Calculated properties

## bare Cu(111) facet, reaction MoF6 → MoF5* + F* (dissociative adsorption), 0.88 nm² cell
r2SCAN+rVV10 results
remark: its electronic state is in doubt
Mo-F distance at the transition state (a bond that the reaction breaks): 2.67 Å
lower bound on the transition state's imaginary frequency: 76 cm-1